[revTPSS] Ti2HgI3Br (Cm) (remark: doubtful: it includes the strain energy of another functional's geometry): alloy formation enthalpy from the C2/m parent compounds Ti2HgBr4 and Ti2HgI4 = 11.97 meV/atom
[rVV10] Ti2HgI2Br2 (C2/m) (remark: doubtful: it includes the strain energy of another functional's geometry): alloy formation enthalpy from the C2/m parent compounds Ti2HgBr4 and Ti2HgI4 = -6.542 meV/atom
[HSEsol] Ti2HgIBr3 (Cm) (remark: doubtful: it includes the strain energy of another functional's geometry): alloy formation enthalpy from the C2/m parent compounds Ti2HgBr4 and Ti2HgI4 = 6.153 meV/atom